DFT results

crystal  functional  silicon-oxygen distance in the activated complex (bond being broken) [angstrom]  ν‡ (magnitude of the imaginary frequency, fixed slab) [1/cm]  Bader charge on the adsorbate in the transition state (net) [e]  ZPE correction to the forward barrier [eV]
decomposition of adsorbed Si(CH3)2(OH) to adsorbed Si(CH3)2 and adsorbed OH on the Mo(110) surface  rev-vdW-DF2  2.96  88  -0.76  -0.06
the reaction OSiO* → SiO* + O* on Al-terminated γ-TiAl(110)  rev-vdW-DF2  2.41  143  -3.15  -0.02